Calculated properties

Task: estimate the r²SCAN result for ordered Sn0.5Ge0.5 (space group Pmma).
Answer: unit-cell parameter a 4.315 Å, lattice parameter b 4.339 Å and cell length c 6.168 Å

Task: estimate the GGA-PBEsol result for TiMoN2 (space group P-3m1).
Answer: softest optical mode frequency at q = 0 (negative if unstable) 233.8 cm^-1

Q: What does MACE-MPA-0 (machine-learned potential) give for YSc4GaN6 (space group P2/m)?
A: The heat of formation is -1.54 eV per atom.

Q: What does LDA give for the (010) surface of brookite TiO2 (space group Pbca) (13.8 Å film)?
A: The electron affinity (EA) is 5.85 eV.
In experiments on TiO2 (rutile, P42/mnm), the electron affinity is 4 eV (single crystal, vacuum-reduced n-type, derived using Au work function 4.9 eV, Au Schottky barrier height).

Q: What does GGA-PBEsol give for CoAu3 (space group Pm-3m) (remark: not the ground state)?
A: The density of states within about 0.4 eV of the Fermi energy is 1.283 states/eV per atom, the DOS spin polarization near E_F is -74.78 %, the largest local magnetic moment (spin contribution) is 1.633 μ_B and the enthalpy of mixing ΔH_mix with respect to pure Fm-3m gold and Fm-3m cobalt is 240.5 meV atom⁻¹.

Task: estimate the rev-vdW-DF2 result for the (100) surface of Ti5NbN6 (space group C2/m) (19.1 Å thick).
Answer: density of states within about 0.2 eV of the Fermi energy 0.433 states/eV per atom

Task: estimate the MS2 result for TiN (space group P-6m2).
Answer: density of states within about 0.4 eV of the Fermi energy 0.500 states/eV per atom, DOS spin polarization near E_F 27.94 % and largest local magnetic moment (spin contribution) 0.535 μ_B

Q: What does PET-MAD-S 1.6 (machine-learned potential) give for the (11-20) surface of ordered Ge0.5Si0.5C (space group R3m) (7.9 Å thick)?
A: The surface energy γ is 2.04 J/m².